Computed values

When SiH₂I₂ adsorbed on the clean Ta(110) surface (coverage 0.81 per nm², reacted: split into SiH (on Ta), H (on Ta) and 2 × I (on Ta), 1 Si-H and 2 I-Si bonds opened) is calculated with rev-vdW-DF2 (remark: the same calculation in r2SCAN+rVV10 missed its lab check), the reactive adsorption energy E_ads vs. gas-phase adsorbate (more negative = stronger binding) is -6.64 eV.
We ran r2SCAN+rVV10 on B2H6 adsorbed on bare θ-TaN(0001), ending in Ta (coverage 1.12 per nm², reacted: split into BH (on Ta), 3 × H (on Ta) and BH2 (on Ta), 5 B-H bonds opened) (remark: this method missed its lab check; the surface is metastable, as it has a lower form) and found that its reactive adsorption energy E_ads vs. gas-phase adsorbate (more negative = stronger binding) is -6.95 eV.
When NO adsorbed on Ge(100)-(2×1), with one OH and one H on each dimer, and every OH on the same side of the row (coverage 0.78 per nm², reacted: its N on 2 Ge, inserted into a surface bond, and in the surface 1 Ge-Ge bond opened) is calculated with RPBE-D3//r2SCAN+rVV10 (remark: not checked against measurements; other products may be lower), the reactive adsorption energy E_ads vs. gas-phase adsorbate (more negative = stronger binding) is -0.60 eV.
We ran RPBE-D3//r2SCAN+rVV10 on NF₃ adsorbed on aminated monoclinic HfO₂(001), with 3.8 bridging NH₂ and 3.8 bridging OH per nm² (coverage 0.95 per nm², reacted: split into NF2 (on N) and F (on Hf), 1 F-N bond opened) (remark: not checked against measurements; the surface is metastable, as it has a lower form; other products may be lower) and found that its reactive adsorption energy E_ads vs. gas-phase adsorbate (more negative = stronger binding) is -2.35 eV.
We ran RPBE-D3//r2SCAN+rVV10 on BF₃ on an initially clean (101̄0) surface of AlN (coverage 1.08 per nm², reacted: split into BF2 (on Al and N) and F (on Al), 1 B-F bond opened) (remark: not checked against measurements; other products may be lower) and found that its reactive adsorption energy E_ads vs. gas-phase adsorbate (more negative = stronger binding) is -3.10 eV.
We ran RPBE-D3//r2SCAN+rVV10 on InMe3 adsorbed on GaN(0001), with H on three in four of the top Ga atoms (coverage 0.95 per nm², reacted: split into InCH3 (on Ga), CH3 (on Ga) and CH4 (with H from the surface, unbound), 2 In-C bonds opened) (remark: not checked against measurements; the slab has an unscreened polarization field; other products may be lower) and found that its reactive adsorption energy E_ads vs. gas-phase adsorbate (more negative = stronger binding) is -2.72 eV.
When CF adsorbed on bare anatase TiO2(101) (coverage 0.86 per nm², reacted: split into CO (with O from the surface, on Ti) and F (on Ti), 1 C-F bond opened) is calculated with rev-vdW-DF2//r2SCAN+rVV10 (remark: not checked against measurements; electrons probably enter the slab's conduction band, so it's sensitive to the cell and method; other products may be lower), the reactive adsorption energy E_ads vs. gas-phase adsorbate (more negative = stronger binding) is -4.46 eV.
When ClF₃ on an initially clean (110) surface of GaAs (coverage 0.74 per nm², reacted: split into Cl (on As), F (on As) and 2 × F (on Ga), 3 Cl-F bonds opened) is calculated with rev-vdW-DF2//r2SCAN+rVV10 (remark: the same calculation in r2SCAN+rVV10 missed its lab check), the reactive adsorption energy E_ads vs. gas-phase adsorbate (more negative = stronger binding) is -8.04 eV.
When SiHCl3 adsorbed on hydroxylated β-Ga2O3(010), with 5.8 terminal OH and 5.8 bridging OH per nm² (coverage 0.73 per nm², reacted: split into SiHCl2 (on O) and Cl (on Ga), 1 Si-Cl bond opened) is calculated with HSE06-D3//r2SCAN+rVV10 (remark: not checked against measurements; other products may be lower), the reactive adsorption energy E_ads vs. gas-phase adsorbate (more negative = stronger binding) is -1.61 eV.
When SiHCl₃ adsorbed on the clean Pd(111) surface (coverage 0.95 per nm², reacted: split into SiCl3 (on Pd) and H (on Pd), 1 Si-H bond opened) is calculated with r2SCAN+rVV10 (remark: this method missed its lab check; other products may be lower), the reactive adsorption energy E_ads vs. gas-phase adsorbate (more negative = stronger binding) is -2.62 eV.
We ran vdW-DF2 on C2H5OH adsorbed on clean IrO₂(110) (coverage 0.83 per nm², reacted: split into C2H5O (on Ir) and H (on O), 1 O-H bond opened) (remark: the same calculation in r2SCAN+rVV10 missed its lab check; the thin slab distorts; other products may be lower) and found that its reactive adsorption energy E_ads vs. gas-phase adsorbate (more negative = stronger binding) is -2.22 eV.
When Sn(NMe2)4 adsorbed on bare TiN(111), ending in Ti (coverage 1.08 per nm², reacted: split into SnC6H16N3 (on Ti), C2H6N (on Ti) and 2 × H (on Ti), 1 Sn-N and 2 C-H bonds opened) is calculated with vdW-DF2 (remark: the same calculation in r2SCAN+rVV10 missed its lab check), the reactive adsorption energy E_ads vs. gas-phase adsorbate (more negative = stronger binding) is -8.93 eV.
When MoF₆ on bare hex-La₂O₃(0001) (coverage 0.83 per nm², reacted: split into MoOF5 (with O from the surface, on La) and F (on La), 1 Mo-F bond opened) is calculated with HSE06-D3//r2SCAN+rVV10 (remark: not checked against measurements; other products may be lower), the reactive adsorption energy E_ads vs. gas-phase adsorbate (more negative = stronger binding) is -4.18 eV.
When Cl2 adsorbed on fluorinated bixbyite Y2O3(111), with 3.1 bridging F per nm² (coverage 0.52 per nm², reacted: split into Cl (on Y) and Cl (on O), 1 Cl-Cl bond opened) is calculated with rev-vdW-DF2//r2SCAN+rVV10 (remark: not checked against measurements; other products may be lower), the reactive adsorption energy E_ads vs. gas-phase adsorbate (more negative = stronger binding) is -1.86 eV.
We ran rev-vdW-DF2//r2SCAN+rVV10 on HNMe2 adsorbed on zinc-blende ZnS(110), with one H2S for each top Zn, a third of them split into SH and H (coverage 0.82 per nm², reacted: C2H8N (with H from the surface, unbound)) (remark: not checked against measurements; the surface is metastable, as it has a lower form; other products may be lower) and found that its reactive adsorption energy E_ads vs. gas-phase adsorbate (more negative = stronger binding) is -1.15 eV.
When CF₃ on amorphous Al₂O₃ with 7.2 OH/nm² (coverage 0.90 per nm², reacted: split into COF2 (with O from the surface, unbound) and F (on Al), 1 C-F bond opened) is calculated with RPBE-D3//r2SCAN+rVV10 (remark: not checked against measurements; electrons probably enter the slab's conduction band, so it's sensitive to the cell and method; one small patch, and a learned potential made the glass; the surface is metastable, as it has a lower form; other products may be lower), the reactive adsorption energy E_ads vs. gas-phase adsorbate (more negative = stronger binding) is -0.43 eV.